DFT results

| Formula | System | Method | Remark | Result |
|---|---|---|---|---|
| amorphous multicomponent oxide with In, Ga and Zn cations in a mole ratio of 3:1:1 | O atom (bonded to 2 In, 1 Ga and 1 Zn; 3.57 Å from the defect) at an O vacancy holding two H (charge 0; as two H on metals; the missing O was bonded to 3 In; nearest metals In at 2.0 Å, In at 2.2 Å, In at 2.5 Å, Zn at 2.6 Å and In at 3.6 Å) | LAK on r2SCAN geometries | such values missed their lab check; a learned potential made the glass | ¹⁷O QCC (C_Q) 2.92 MHz |
| amorphous Ga-Zn oxide (Ga:Zn = 5:1) | O atom (bonded to 3 Ga at 1.88 to 1.97 Å), defect-free, quenched sample 1 | HSE06 on r2SCAN geometries | such values missed their lab check; a learned potential made the glass | ¹⁷O QCC (C_Q) 5.05 MHz |
| amorphous In-Ga-Zn oxide (In:Ga:Zn = 4:2:3) | O atom (bonded to 3 In at 2.09 to 2.12 Å), defect-free, quenched sample 1 | LAK on r2SCAN geometries | such values missed their lab check; a learned potential made the glass; the sign means little, as η is near 1 | ¹⁷O QCC (C_Q) -3.83 MHz |
| amorphous multicomponent oxide with In, Ga and Zn cations in a mole ratio of 3:1:2 | O atom (bonded to 2 In and 2 Zn at 1.93 to 2.32 Å), defect-free, quenched sample 5 | LAK on r2SCAN geometries | such values missed their lab check; a learned potential made the glass; the sign means little, as η is near 1 | ¹⁷O QCC (C_Q) 2.57 MHz |
| amorphous InGaZnO4 | O atom (bonded to 1 In, 1 Ga and 1 Zn; 2.80 Å from the defect) at an O vacancy holding one H (charge -1; as H on metal; the missing O was bonded to 1 In, 1 Ga and 1 Zn; nearest metals In at 1.5 Å, Ga at 1.6 Å, Ga at 2.6 Å, Ga at 3.5 Å and Ga at 3.6 Å) | DFT-r2SCAN | such values missed their lab check; a learned potential made the glass; the structure isn't a minimum in HSE06; metals trap two of the electrons, and in HSE06 such forms are almost never as stable as charge +1; the sign means little, as η is near 1 | ¹⁷O QCC (C_Q) 4.11 MHz; EFG tensor asymmetry 0.98 |
| amorphous In-Ga-Zn oxide (In:Ga:Zn = 1:1:2) | O atom (bonded to 2 In and 2 Zn at 1.94 to 2.14 Å), defect-free, quenched sample 3 | LAK on r2SCAN geometries | such values missed their lab check; a learned potential made the glass | ¹⁷O QCC (C_Q) 2.52 MHz |
| amorphous multicomponent oxide with In, Ga and Zn cations in a mole ratio of 3:2:1 | O atom (bonded to 2 In, 1 Ga and 1 Zn; 3.76 Å from the defect) at an O vacancy (charge 0; the missing O was bonded to 2 In and 2 Ga; nearest metals In at 2.1 Å, In at 2.1 Å, Ga at 2.1 Å, Ga at 2.4 Å and In at 3.5 Å) | LAK on r2SCAN geometries | such values missed their lab check; a learned potential made the glass | ¹⁷O QCC (C_Q) 1.99 MHz |
| amorphous In-Ga-Zn oxide (In:Ga:Zn = 1:2:1) | O atom (bonded to 2 Ga and 2 Zn at 1.89 to 2.17 Å), defect-free, quenched sample 3 | HSE06 on r2SCAN geometries | such values missed their lab check; a learned potential made the glass | ¹⁷O QCC (C_Q) 4.46 MHz |
| a-In-Zn-O (cation ratio In:Zn = 1:3) | O atom (bonded to 1 In and 3 Zn; 3.73 Å from the defect) at interstitial H (charge -1; as a hydroxyl; nearest metals Zn at 2.2 Å, In at 2.4 Å, Zn at 2.5 Å, In at 2.6 Å and Zn at 2.6 Å) | DFT-r2SCAN | such values missed their lab check; a learned potential made the glass; it may ionize in a larger cell; metals trap two of the electrons, and in HSE06 such forms are almost never as stable as charge +1; includes a lasting rearrangement of the glass | ¹⁷O QCC (C_Q) 1.10 MHz; EFG tensor asymmetry 0.74 |
| amorphous multicomponent oxide with In, Ga and Zn cations in a mole ratio of 4:1:1 | O atom (bonded to 3 In; 3.46 Å from the defect) at an O vacancy holding two H (charge 0; as two H on metals; the missing O was bonded to 4 In; nearest metals In at 2.2 Å, In at 2.2 Å, In at 2.2 Å, In at 2.3 Å and In at 3.7 Å) | DFT-r2SCAN | such values missed their lab check; a learned potential made the glass; includes a lasting rearrangement of the glass | ¹⁷O QCC (C_Q) 4.73 MHz; EFG tensor asymmetry 0.26 |
| amorphous In-Ga oxide (In:Ga = 1:1) | O atom (neighbours Ga at 1.85 Å (which has 4 O), In at 2.04 Å (4 O), In at 2.14 Å (6 O); H at 2.26 Å; 2.26 Å from the defect) at interstitial H (charge -1; as H on metal; nearest metals Ga at 1.5 Å, In at 1.9 Å, In at 3.1 Å, Ga at 3.2 Å and Ga at 3.2 Å) | DFT-r2SCAN | such values missed their lab check; a learned potential made the glass; usually not the lowest form at this charge | ¹⁷O QCC (C_Q) 3.43 MHz; EFG tensor asymmetry 0.85 |
| amorphous multicomponent oxide with In, Ga and Zn cations in a mole ratio of 2:1:1 | O atom (bonded to 4 In at 2.08 to 2.26 Å), defect-free, quenched sample 3 | DFT-r2SCAN | such values missed their lab check; a learned potential made the glass; the sign means little, as η is near 1 | ¹⁷O QCC (C_Q) 2.28 MHz; EFG tensor asymmetry 0.98 |
| amorphous In-Ga-Zn oxide (In:Ga:Zn = 2:2:1) | O atom (bonded to 1 In and 2 Zn at 1.87 to 2.02 Å), defect-free, quenched sample 1 | LAK on r2SCAN geometries | such values missed their lab check; a learned potential made the glass | ¹⁷O QCC (C_Q) 5.20 MHz |
| a-In-Zn-O (cation ratio In:Zn = 2:1) | O atom (bonded to 3 In and 1 Zn; 3.93 Å from the defect) at an O vacancy (charge +2; the missing O was bonded to 1 In and 3 Zn; nearest metals Zn at 2.0 Å, Zn at 2.0 Å, Zn at 2.3 Å, In at 2.7 Å and In at 3.3 Å) | DFT-r2SCAN | such values missed their lab check; a learned potential made the glass | ¹⁷O QCC (C_Q) -2.94 MHz; EFG tensor asymmetry 0.28 |
| amorphous multicomponent oxide with In, Ga and Zn cations in a mole ratio of 1:3:6 | O atom (bonded to 1 Ga and 4 Zn at 1.84 to 2.49 Å), defect-free, quenched sample 2 | DFT-r2SCAN | such values missed their lab check; a learned potential made the glass; the sign means little, as η is near 1 | ¹⁷O QCC (C_Q) 2.68 MHz; EFG tensor asymmetry 0.96 |
| amorphous multicomponent oxide with In, Ga and Zn cations in a mole ratio of 5:1:3 | O atom (bonded to 3 In and 1 Zn; 2.93 Å from the defect) at interstitial H (charge -1; as a hydroxyl; nearest metals Zn at 2.4 Å, In at 2.5 Å, In at 2.6 Å, In at 2.9 Å and In at 3.1 Å) | HSE06 on r2SCAN geometries | such values missed their lab check; a learned potential made the glass; it may ionize in a larger cell; metals trap two of the electrons, and in HSE06 such forms are almost never as stable as charge +1; includes a lasting rearrangement of the glass; the sign means little, as η is near 1 | ¹⁷O QCC (C_Q) -1.18 MHz |